Simulation summary

Sn in place of one Pd atom 4.5 Å below the Pd(111) surface was studied in rev-vdW-DF2, where its height of Sn relative to the top atomic plane of the clean surface equals -4.47 Å, its deviation of the tin atom from the regular lattice position equals 0.04 Å, its distance from the tin atom to its nearest palladium neighbor equals 2.77 Å, its q_Bader(Sn) equals 0.94 e and its maximum host-atom displacement equals 0.06 Å.